First-principles data

Within DFT-LDA, GaCuMg4 in I422 (+2.4% biaxial strain in the (110) plane) is found to have a density of electronic states g(E) within roughly 0.2 eV on either side of the Fermi level of 0.353 states/eV per atom.
Zn3Pt2Ce in P6/mmm (-1% biaxial strain in the (0001) plane) was studied in TASK, where its density of electronic states g(E) within roughly 0.2 eV on either side of the Fermi level equals 1.045 states/eV per atom, its electron spin polarization in an energy window around EF equals 60.41 % and its maximum local spin moment equals 0.716 μ_B.
SrCoInF7 in C2/c was studied in PBE+U, where its mean atomic volume equals 13.8 Å³ per atom.
VTlF8 in Amm2 (+2% uniaxial strain along [001]) was studied in r2SCAN meta-GGA, where its electron effective mass m* equals 0.55 m_e.
KFeF6 in R-3 was studied in PET-OMat-S (machine-learned potential), where its lowest Γ-point phonon frequency excluding acoustic modes (imaginary reported as negative) equals 53.04 1/cm.
PbZn2AuBa in I4mm was studied in MACE-MPA-0 (machine-learned potential), where its formation energy per atom equals -0.37 eV per atom.
NiVHf2Si4 in Pmm2 was studied in PET-OMat-S (machine-learned potential) (remark: doubtful: it relaxed to a cell whose proportions differ from the given one's by over 8%), where its mean atomic volume equals 15.0 Å³ per atom.
Ti2SbBi in R-3m was studied in HSE06 hybrid DFT, where its mean atomic volume equals 22.2 Å³ per atom.
Within vdW-DF-C09, Mn2GeBr6 in P-31m (remark: doubtful: it includes the strain energy of another functional's geometry) is found to have a formation energy per atom of -1.17 eV per atom.
Within PET-OMat-S (machine-learned potential), Ni6PtCoSi8 in Pm is found to have a formation energy per atom of -0.51 eV per atom.
Zn2Au2Co2ZrHf in P-4m2 was studied in DFT (PBEsol), where its crystallographic density Dx equals 12.29 g/cm3, its avg. NN distance rNN equals 2.713 angstrom, its a-axis length equals 4.516 angstrom, its c-axis length equals 6.045 angstrom and its average nearest-neighbor distance at the 8-coordinate Au site equals 2.717 angstrom.
Within rev-vdW-DF2, BaSb2Nb2O9 in I4/mmm is found to have a strong-absorption onset (α = 10 μm⁻¹) of 2.981 eV, a reflectance at 589 nm of 25.11 %, an index of refraction at 589 nm of 3.008, an extinction coefficient k at 589 nm of 0.044, an index of refraction at 193 nm of 1.613 and an extinction coefficient k at 193 nm of 1.598.